First-principles data

At the HSE level, V_Si near the interface of HfO2/SiO2 on Si0.75Ge0.25(001) strained to Si (3.1 Å from interface 4 toward the Si0.75Ge0.25 bulk, bottom (001) Si0.75Ge0.25/SiO2 boundary, bonds to 2 Ge + 2 Si) (remark: one site in one model; a nearby site is lower; a lower state of another sort isn't counted; not converged with the cell's size; this method missed its lab check) shows an effective correlation energy U_eff at charge state 0 of 0.38 eV and an effective correlation energy U_eff at charge state -1 of 0.32 eV. At the HISS level, an O vacancy near the interface in Al2O3/SiO2/Si(001) (1.4 Å from the lower Si(001) interface (interface 4) into the amorphous SiO2, bonded to 2 Si atoms) (remark: one site in one model; the same calculation in HSE06 missed its lab check) shows an effective correlation energy U_eff at charge state 0 of 1.94 eV. At the HISS level, an O vacancy near the interface of HfO2 on GaN(0001) (1.9 Å into the amorphous HfO2 from interface 2, the N face, (000-1), of GaN against HfO2, at a site bonded to 2 Hf) (remark: one site in one model; a nearby site is lower; a lower state of another sort isn't counted; includes a wider rearrangement of the stack; not converged with the cell's size; a lower structure may be missing; the same calculation in HSE06 missed its lab check) shows an effective correlation energy U_eff at charge state +1 of -0.57 eV. According to TASK, an Al vacancy in the near-interface region of SiO2 on polar-face Al0.25Ga0.75N (Al0.25Ga0.75N side of interface 1 (metal face (0001), against SiO2), 3.1 Å deep, coordinated by 4 N) (remark: one site in one model; the defect moves or rebonds away from this site; a broken-symmetry spin state; the same calculation in HSE06 missed its lab check) has an effective correlation energy U_eff at charge state +1 of 0.09 eV. According to TASK, substitutional Zn on an Hf site near the amorphous HfO2/amorphous InGa3Zn2O8 interface (0.1 Å deep in the a-InGa3Zn2O8 layer measured from interface 1, bonded to 6 O) (remark: one site in one model; includes a wider rearrangement of the stack; not converged with the cell's size; its depth differs with its charge; the same calculation in HSE06 missed its lab check) has an effective correlation energy U_eff at charge state -1 of 0.25 eV. According to DD-PBE0, interstitial O2 in amorphous In-Ga-O (In:Ga = 1:5) (mean over sites beside voids) (remark: a learned potential made the glass; not checked against measurements, and a related check on crystals missed) has an effective Hubbard correlation energy U of the defect of 0.39 eV. At the TASK level, substitutional Zn on an Hf site near the amorphous HfO2/amorphous InGaZn4O7 interface (2.5 Å deep in the a-HfO2 layer measured from interface 1, bonded to 7 O) (remark: one site in one model; the same calculation in HSE06 missed its lab check) shows an effective correlation energy U_eff at charge state 0 of 0.84 eV and an effective correlation energy U_eff at charge state -1 of -0.56 eV. At the r²SCAN level, substitutional N on an O site near the amorphous SiO2/amorphous InGaZnO4 interface (site in the amorphous InGaZnO4 film, 1.3 Å off interface 1, bonds to 1 gallium and 2 indium) (remark: one site in one model; not converged with the cell's size; the same calculation in HSE06 missed its lab check) shows an effective correlation energy U_eff at charge state 0 of 0.98 eV. At the HISS level, V_W near the h-BN/1L-WSe2 interface (monolayer WSe2 side of interface 2, 3.2 Å in, site with 6 Se neighbours) (remark: one site in one model; includes a wider rearrangement of the stack; the carrier is trapped on other atoms nearby; not converged with the cell's size; the same calculation in HSE06 missed its lab check) shows an effective correlation energy U_eff at charge state 0 of 0.53 eV, an effective correlation energy U_eff at charge state -1 of 0.64 eV and an effective correlation energy U_eff at charge state -2 of 0.77 eV. At the r²SCAN level, O interstitial near the amorphous Hf0.5Zr0.5O2/amorphous SiO2 interface (a-Hf0.5Zr0.5O2, 4.0 Å from interface 1, neighbours 3 Hf + 1 O at q = +2, 1 Hf + 1 Si at q = -2) (remark: one site in one model; includes a wider rearrangement of the stack; the defect moves or rebonds away from this site; not converged with the cell's size; its depth differs with its charge; the same calculation in HSE06 missed its lab check) shows an effective correlation energy U_eff at charge state -1 of -0.64 eV. At the HISS level, an O vacancy near the interface of HfO2/SiO2 on Si(110) (0.2 Å into the amorphous SiO2 from interface 1, the upper (110) face of Si against SiO2, at a site bonded to 2 Si) (remark: one site in one model; not converged with the cell's size; the same calculation in HSE06 missed its lab check) shows an effective correlation energy U_eff at charge state +1 of -2.63 eV and an effective correlation energy U_eff at charge state -1 of -1.69 eV. At the HISS level, near-interfacial nitrogen vacancy in the SiO2/GaN(1-100) system (z = 0.5 Å into GaN, with z = 0 at interface 1, site surrounded by 3 Ga and 1 Si nearest neighbours) (remark: one site in one model; includes a wider rearrangement of the stack; the carrier is trapped on other atoms nearby; the same calculation in HSE06 missed its lab check) shows an effective correlation energy U_eff at charge state +1 of 1.65 eV, an effective correlation energy U_eff at charge state 0 of 0.29 eV and an effective correlation energy U_eff at charge state -1 of 1.03 eV. According to HISS, W_Hf near the a-HfO2/monolayer WSe2 interface (2.7 Å deep in the a-HfO2 layer measured from interface 1, bonded to 7 O) (remark: one site in one model; the same calculation in HSE06 missed its lab check) has an effective correlation energy U_eff at charge state +1 of 0.90 eV. According to HISS, H interstitial near the Al2O3–Ge(001) interface (0.5 Å into the amorphous Al2O3 from interface 2, the lower (001) face of Ge against Al2O3, bonded to 1 O at charge +1, bonded to 1 O at charge -1) (remark: one site in one model; the H stays a proton, with its electrons on the stack's own atoms; not converged with the cell's size; the same calculation in HSE06 missed its lab check) has an effective correlation energy U_eff at charge state 0 of -2.32 eV. At the HISS level, interstitial nitrogen near the interface of SiO2 on Si3N4 (1.1 Å into amorphous SiO2 from interface 2, bonded to 1 N + 1 Si at charge +1 and to 3 Si at charge -3) (remark: one site in one model; includes a wider rearrangement of the stack; the defect moves or rebonds away from this site; not converged with the cell's size; an unsure charge correction; the same calculation in HSE06 missed its lab check) shows an effective correlation energy U_eff at charge state -2 of -1.44 eV. At the HSE level, an O vacancy near the interface of SiO2 on the polar faces of 4H-SiC (model 3) (5.2 Å into the amorphous SiO2 from interface 2, the C face, (000-1), of 4H-SiC against SiO2, at a site bonded to 2 Si) (remark: one site in one model; not converged with the cell's size; this method missed its lab check) shows an effective correlation energy U_eff at charge state +1 of -0.95 eV. At the TASK level, H interstitial near the Si2N2O–Si(001) interface (1.3 Å on the Si side of interface 2, coordinated by 2 Si at charge +1 and by 1 Si at charge -1) (remark: one site in one model; the same calculation in HSE06 missed its lab check) shows an effective correlation energy U_eff at charge state 0 of 0.01 eV. At the r²SCAN level, an In vacancy near the interface of Al2O3 on In0.5Ga0.5As(110) (2.6 Å into the In0.5Ga0.5As from interface 2, the lower (110) face of In0.5Ga0.5As against Al2O3, at a site bonded to 4 As) (remark: one site in one model; includes a wider rearrangement of the stack; the carrier is trapped on other atoms nearby; the defect moves or rebonds away from this site; not converged with the cell's size; a charge may be bound only by the small cell; an unsure charge correction; the same calculation in HSE06 missed its lab check) shows an effective correlation energy U_eff at charge state -2 of -0.41 eV. According to HSE, substitutional W on the Si site near the Si(001) surface covered with Si4O5N2 (site in the amorphous Si4O5N2 film, 1.4 Å off interface 2, bonds to 1 nitrogen and 3 oxygen) (remark: one site in one model; includes a wider rearrangement of the stack; its rebonding leaves an atom further out short of a bond; this method missed its lab check) has an effective correlation energy U_eff at charge state 0 of 0.05 eV and an effective correlation energy U_eff at charge state -1 of 0.84 eV. At the HISS level, O interstitial near the amorphous HfO2/amorphous SiO2 interface (1.3 Å inward from interface 1 in amorphous HfO2, bonded to 3 Hf at q = +1 and to 1 Hf + 1 Si at q = -2) (remark: one site in one model; includes a wider rearrangement of the stack; the defect moves or rebonds away from this site; not converged with the cell's size; its depth differs with its charge; the same calculation in HSE06 missed its lab check) shows an effective correlation energy U_eff at charge state 0 of 2.00 eV and an effective correlation energy U_eff at charge state -1 of -1.28 eV. At the TASK level, a vacant Si site near the boundary between Al2O3 and a Si(001) substrate (3.0 Å into the Si from interface 2, the lower (001) face of Si against Al2O3, at a site bonded to 4 Si) (remark: one site in one model; a nearby site is lower; a lower state of another sort isn't counted; a broken-symmetry spin state; the same calculation in HSE06 missed its lab check) shows an effective correlation energy U_eff at charge state +1 of 0.30 eV and an effective correlation energy U_eff at charge state 0 of 0.70 eV. At the HSE level, a Ge vacancy near the interface of a HfO2/SiO2 bilayer on Si0.5Ge0.5(001) strained to match Si (distance into Si0.5Ge0.5 from interface 1 of 1.7 Å, interface 1 being the upper (001) face of Si0.5Ge0.5 against SiO2, neighbours 4 Si) (remark: one site in one model; a nearby site is lower; a lower state of another sort isn't counted; includes a wider rearrangement of the stack; not converged with the cell's size; this method missed its lab check) shows an effective correlation energy U_eff at charge state -1 of 0.44 eV. At the HSE level, interstitial H near the interface of pseudomorphic Si on Si0.75Ge0.25(001) (2.7 Å into the Si0.75Ge0.25 from interface 1, 2 Si neighbours at charge +1, 1 Si at charge -1) (remark: one site in one model; this method missed its lab check) shows an effective correlation energy U_eff at charge state 0 of -0.30 eV. At the HISS level, O interstitial near the amorphous Al2O3/amorphous InGaZn4O7 interface (site in a-Al2O3 at 4.4 Å from interface no. 1, coordinated by 3 Al in the +2 state and by 4 Al in the -2 state) (remark: one site in one model; includes a wider rearrangement of the stack; the defect moves or rebonds away from this site; not converged with the cell's size; its depth differs with its charge; the same calculation in HSE06 missed its lab check) shows an effective correlation energy U_eff at charge state +1 of 0.42 eV. At the HISS level, O interstitial near the m-ZrO2(001)/a-SiO2 interface (2.4 Å into the monoclinic ZrO2 from interface 1, bonded to 1 O at charge +2, bonded to 1 Si + 1 Zr at charge -2) (remark: one site in one model; the defect moves or rebonds away from this site; the same calculation in HSE06 missed its lab check) shows an effective correlation energy U_eff at charge state 0 of 1.38 eV and an effective correlation energy U_eff at charge state -1 of -0.56 eV. At the HISS level, O_i near the SiO2/Si0.5Ge0.5(001) interface, Si0.5Ge0.5 strained to Si (0.8 Å into the Si0.5Ge0.5 from interface 2, 2 Si neighbours at charge 0, 2 Si at charge -2) (remark: one site in one model; the defect moves or rebonds away from this site; not converged with the cell's size; its depth differs with its charge; the same calculation in HSE06 missed its lab check) shows an effective correlation energy U_eff at charge state -1 of -2.55 eV. According to TASK, O interstitial near the amorphous HfO2/amorphous In2O3 interface (a-In2O3 side, 5.0 Å from interface 2, nearest neighbors 2 In and 1 O (q = +2), 3 In (q = -2)) (remark: one site in one model; includes a wider rearrangement of the stack; the defect moves or rebonds away from this site; not converged with the cell's size; its depth differs with its charge; the same calculation in HSE06 missed its lab check) has an effective correlation energy U_eff at charge state +1 of -0.53 eV and an effective correlation energy U_eff at charge state 0 of 1.37 eV. According to HISS, indium on the phosphorus site near the Al2O3/indium-terminated InP(001) interface (1.1 Å into the InP from interface 2, the lower cation-terminated (001) face of InP against Al2O3, at a site bonded to 4 In) (remark: one site in one model; includes a wider rearrangement of the stack; the same calculation in HSE06 missed its lab check) has an effective correlation energy U_eff at charge state +3 of 0.01 eV, an effective correlation energy U_eff at charge state +2 of 1.07 eV, an effective correlation energy U_eff at charge state +1 of -0.34 eV, an effective correlation energy U_eff at charge state 0 of 0.54 eV and an effective correlation energy U_eff at charge state -1 of 0.27 eV. According to TASK, a dangling bond of N3≡Si• type near the GaN(1-100)/Si3N4 interface (a-Si3N4 side of interface 1, d = 4.5 Å) (remark: one site in one model; the same calculation in HSE06 missed its lab check) has an effective correlation energy U_eff at charge state 0 of 0.35 eV. According to r2SCAN+rVV10, S_O near the a-HfO2/monolayer WS2 interface (6.0 Å deep in the a-HfO2 layer measured from interface 1, bonded to 3 Hf) (remark: one site in one model; the same calculation in HSE06 missed its lab check) has an effective correlation energy U_eff at charge state +1 of -0.94 eV. At the TASK level, an Al vacancy near the interface of Si3N4 on the polar faces of Al0.25Ga0.75N (1.4 Å into the Al0.25Ga0.75N from interface 2, the N face, (000-1), of Al0.25Ga0.75N against Si3N4, at a site bonded to 4 N) (remark: one site in one model; includes a wider rearrangement of the stack; the same calculation in HSE06 missed its lab check) shows an effective correlation energy U_eff at charge state +2 of -0.19 eV. At the HISS level, a Ga vacancy near the interface between HfO2 and GaAs(110) (d = 5.0 Å from interface 2 into GaAs, bottom (110) face of GaAs facing HfO2, 4-fold As coordination) (remark: one site in one model; the defect moves or rebonds away from this site; the same calculation in HSE06 missed its lab check) shows an effective correlation energy U_eff at charge state +2 of -0.63 eV and an effective correlation energy U_eff at charge state +1 of 1.28 eV.